First-principles data

When the reaction SbH3(g) → SbH2* + H* (dissociative adsorption) at the two atoms of one dimer (bare Si and bare Si) on clean Si(001)-(2×1) surface (2.36 nm² cell) is calculated with rev-vdW-DF2//r²SCAN+rVV10 (remark: not checked against measurements), the adsorption energy before reaction (negative if bound) is -0.81 eV and the energy of the product relative to the separated reactants is -2.43 eV.
We ran r²SCAN+rVV10 on the reaction N-SiH2(NEt2)* + NH3 → N-SiH2(NH2)* + HNEt2 (co-reactant's ligand exchange; following N-H* + SiH2(NEt2)2 → N-SiH2(NEt2)* + HNEt2; the grafted Si is bonded to one NH of the surface) on NH2/NH-terminated β-Si3N4(0001) (6.0 NH2 nm⁻², 6.0 NH nm⁻²) (1.50 nm² cell) (remark: not checked against measurements) and found that its adsorption energy before reaction (negative if bound) is -0.31 eV, its net reaction energy including product desorption, from separated reactants to separated products is 0.13 eV, its E_rxn with the gaseous product still adsorbed, relative to the separated reactants is -0.21 eV and its desorption energy of the gas-phase product is 0.35 eV.
We ran r²SCAN+rVV10 on the etch step Cl2(g) → Cl (held as an anion, near the surface but with no covalent bond to it) + Cl (on the site's own Ge and its neighbour Ge), with the surface's Ge-Ge parted (the first reaction of Cl2 near the Ge-Ge back bond of (*Ge)2(*GeCl)GeCl) on germanium (100)-(2×1) with a single chlorine on each dimer atom (1.28 nm² cell) (remark: not checked against measurements) and found that its adsorption energy before reaction (negative if bound) is -0.19 eV and its E(product) − E(separated reactants) is -0.20 eV.
We ran ωB97M-V//r²SCAN+rVV10 on the reaction O-AlMe2* + H2O → O-AlMe(OH)* + CH4 (co-reactant's ligand exchange; following O-H* + AlMe3 → O-AlMe2* + CH4; the grafted Al is bonded to one O and one OH of the surface) on α-cristobalite SiO2(101) with 4.9 single silanols per nm² (1.63 nm² cell) (remark: not checked against measurements) and found that its adsorption energy before reaction (negative if bound) is -0.89 eV, its net reaction energy including product desorption, from separated reactants to separated products is -1.48 eV, its reaction energy from separated reactants to separated products, best site found is -1.82 eV and its E_rxn with the gaseous product still adsorbed, relative to the separated reactants is -1.13 eV.
When the reaction NH3(g) → NH2* + H* (dissociative adsorption) at the two atoms of one dimer (bare Ge and bare Ge) on Si(001)-(2×1) with all other surface sites capped by H (2.36 nm² cell) is calculated with RPBE//r²SCAN+rVV10 (remark: not checked against measurements), the adsorption energy before reaction (negative if bound) is -0.68 eV and the energy of the product relative to the separated reactants is -0.61 eV.
We ran HSE06-D3(BJ)//r²SCAN+rVV10 on the etch step CCl4(g) → CCl3 (near the surface, with no covalent bond to it) + Cl (on 1 Hf), where the CCl3 is held as a cation (CCl4 breaking its C-Cl bond) on bare m-HfO2(-111) surface (1.31 nm² cell) (remark: not checked against measurements) and found that its adsorption energy before reaction (negative if bound) is -0.87 eV and its E(product) − E(separated reactants) is 0.25 eV.
We ran ωB97M-V//r²SCAN+rVV10 on the reaction SiH2Cl2(g) + H* → SiH2Cl* + HCl(g) (exchange with a surface group; the two bonds swap partners) at a surface C atom at a step's edge on H-covered 4H-SiC(0001) with bilayer steps (2.62 nm² cell) (remark: not checked against measurements) and found that its adsorption energy before reaction (negative if bound) is -0.38 eV, its net reaction energy including product desorption, from separated reactants to separated products is 1.08 eV, its E_rxn with the gaseous product still adsorbed, relative to the separated reactants is 0.89 eV and its desorption energy of the gas-phase product is 0.18 eV.
We ran ωB97M-V//r²SCAN+rVV10 on the etch step *AlCl2 + Cl2(g) → *AlCl2-Cl + Cl (on 1 Al and 1 N) (Cl2 splitting its Cl-Cl bond; once the site has reacted with 2 Cl2) on (10-10)-oriented AlN with a clean surface (0.93 nm² cell) (remark: not checked against measurements) and found that its adsorption energy before reaction (negative if bound) is -0.61 eV.